Calculated properties

Compound & Symmetry & System & Functional & Remark & Result & experiment \\
\hline
Sc5Hf5Si6 & Amm2 & - & r2SCAN & - & bulk elastic modulus 111 GPa & - \\
MgPd2 & Fd-3m, no. 227 & (111) facet & r2SCAN & - & surface energy per unit area 1.3 J m⁻² & - \\
Sc4PtGe3 & Pmm2, no. 25 & (001) facet & RPBE & - & RPBE-calculated nitrogen adsorption energy ΔE_N* -0.45 eV & - \\
SrRuSi2 & P21/m, no. 11 & - & r2SCAN+rVV10 & - & bulk elastic modulus 109 GPa & - \\
Hg5O4Cl2 & Ibam, no. 72 & - & r2SCAN & - & crystal density 8.93 g cm⁻³; energy relative to competing phases -8 meV/atom; cohesion energy 2.01 eV/atom & density = 9.26 g/cm³ (pinchite, X-ray density) \\
ThNF & R-3m, no. 166 & - & r2SCAN+rVV10 & - & volume 16 A^3/atom & - \\
LiBiSi2O6 & C2/c, no. 15 & - & HSE06 & - & calculated band-gap energy 5.1 eV & - \\
Li2HfMoO6 & Pc, no. 7 & - & r2SCAN & - & magnetic moment 0.0 μB per atom & - \\
Th2SiCl2 & P-3m1, no. 164 & - & r2SCAN+D4 & - & shear modulus G 17 GPa; modulus of elasticity 44 GPa & - \\
TaVC & P3m1, no. 156 & (0001) facet & r2SCAN & - & surface energy per unit area 2.9 J m⁻² & - \\
Ga35VN36 & P3m1 & - & r2SCAN & - & E_f -0.7 eV/atom & - \\
Fe7Si4O16 & P1, no. 1 & - & r2SCAN+U & - & crystal density 4.20 g cm⁻³; energy relative to competing phases 38 meV/atom & - \\
CuCd2AlSe4 & I-4, no. 82 & - & the study of doping limits (r2SCAN+rVV10, against HSE06's band edges) & - & CBM energy minus n-type Fermi-level pinning energy 0.43 eV; p-type doping limit above the VBM 0.34 eV; larger of the n-type and p-type doping limits 0.43 eV & - \\
La2MgCo2 & Cmmm & - & PBEsol & - & volume 23 A^3/atom & - \\
perovskite GdScO3 & - & (121) facet & r2SCAN & - & ionization energy 6.3 eV & - \\
TaNi5 & Cmmm, no. 65 & (010) facet, without spin polarization & r2SCAN & - & work function 4.4 eV & - \\
Ni5O6 & C2/m & (131) surface, slab: large & RPBE & - & RPBE-calculated oxygen adsorption energy ΔE_O* 2.67 eV & - \\
Cd5TeS4 & I-4 & - & derived from a search for surface states (r2SCAN) & may differ on a face or cut of like energy & surface-to-bulk band gap ratio (semilocal DFT) 100 % & - \\
Li2PbGeS4 & I-42m & - & HSE06+D3 & - & volume 20 A^3/atom & - \\
Ti6Ga2O & P-3m1, no. 164 & - & r2SCAN & - & magnetic moment 0.0 μB per atom & - \\
NaCuZr2F11 & P-1, no. 2 & - & r2SCAN+U & - & shear modulus G 27 GPa; modulus of elasticity 65 GPa & - \\
AgZn3InS5 & P1, no. 1 & (010) facet & r2SCAN & - & surface energy per unit area 0.4 J m⁻² & - \\
Ta3Pd3Te14 & P21/m, no. 11 & - & r2SCAN+rVV10 & - & E_f -0.4 eV/atom & - \\
Cs2LiRuI6 & P-3m1, no. 164 & - & HSE06 & - & calculated min. direct gap 1.77 eV & - \\
CrFe11Si4 & R-3m & - & r2SCAN & - & crystal density 7.28 g cm⁻³; energy relative to competing phases 44 meV/atom; cohesion energy 4.76 eV/atom; electronic DOS g(E_F) 0.61 per eV per atom & - \\
Mg2ZrIn3 & Cmmm, no. 65 & - & r2SCAN & - & E_f -0.3 eV/atom & - \\
ZrBeB & P63/mmc, no. 194 & (10-12) facet & r2SCAN & - & surface energy per unit area 2.5 J m⁻² & - \\
Ta4Nb2W3 & I4/mmm, no. 139 & (001) facet & r2SCAN & - & work function 3.8 eV & - \\
Ti6PdGaN2 & Amm2, no. 38 & (013) facet, slab: large & r2SCAN & - & r²SCAN ΔE_ads(H) -1.15 eV; r²SCAN adsorption energy of OH -2.504 eV; r2SCAN adsorption energy of H relative to that of OH 1.36 eV & - \\
PrNi4B & P6/mmm & (10-11) surface, no spin & RPBE & - & surface energy per unit area 1.5 J m⁻² & - \\
Ca2Rh2Al & Immm, no. 71 & - & r2SCAN & - & E_f -0.7 eV/atom & - \\
Ruddlesden–Popper NaSmTiO4 & P4/nmm, no. 129 & - & r2SCAN & - & E_f -3.2 eV/atom & - \\